{"formula": "H-elimination step cyclo[CCHCHCHCHCH]* → cyclo[CCCHCHCHCH]* + H* on an Ru(10-15) slab", "xc": "rev-vdW-DF2", "remark": "this method missed its lab check", "activation barrier from the adsorbed reactant [eV]": 0.77}
{"formula": "H2(ads) → 2 H(ads) on Mo(110) with 10.7 preadsorbed H atoms per nm²", "case": "periodic surface cell of 1.12 square nanometres", "xc": "rev-vdW-DF2", "remark": "this method missed its lab check on clean surfaces' barriers; it may split as it lands; the top lies below the separated reactants or products", "activation barrier from the adsorbed reactant [eV]": -0.02}